Computed values

diamond-like BC5 (space group P3m1, trigonal) was studied in DFT-PBE, where its average volume per atom equals 6 A^3/atom.
gamma-CsSnBr3 was studied in DFT-HSE06, where its calculated band gap equals 1.2 eV.
MoRhGeAs (space group Pmn2_1, orthorhombic) was studied in DFT-r2SCAN, where its maximum magnetic moment on an individual atom equals 0.99 μB, its saturation magnetization equals 0.29 T, its magnitude of the spin polarization at the Fermi level equals 14 % and its lowest energy among non-FM spin configurations, referenced to FM equals 26 meV per magnetic atom.
As measured, Al (Fm-3m) has a density of 2.699 g/cm³ (298 K, hard drawn) and a cohesive energy of 3.25 eV per atom (heat of atomization). Within DFT-r2SCAN, Al is found to have a calculated density of 2.82 g cm⁻³, a decomposition energy (negative if stable) of 1 meV/atom, an E_coh of 3.59 eV atom⁻¹ and an electronic DOS g(E_F) of 0.37 per eV per atom.
Ce2Mo2C3 (space group C2/m, monoclinic) was studied in DFT-PBE, where its calculated density equals 7.91 g cm⁻³, its decomposition energy (negative if stable) equals -50 meV/atom, its E_coh equals 6.72 eV atom⁻¹ and its electronic DOS g(E_F) equals 0.78 per eV per atom.
Within DFT-r2SCAN, NaLiBa2F6 (space group R-3) is found to have a formation energy per atom of -3.7 eV atom⁻¹.
Within r²SCAN+rVV10, Rb2TlScBr6 (space group Fm-3m) is found to have an average volume per atom of 37 A^3/atom.
V3PtC (space group Pm-3m, cubic) was studied in DFT-r2SCAN, where its calculated band gap equals 0.0 eV.